Computed values

[r²SCAN] Se4Tl3V(011) surface (Pnma): surface energy = 0.13 J/m²
[r2SCAN+rVV10] (C2H6)(CH4)(HCl)2(PBrF2) (P1), (11-1) facet (remark: perhaps lowered by a distortion): surface energy = 0.09 J/m²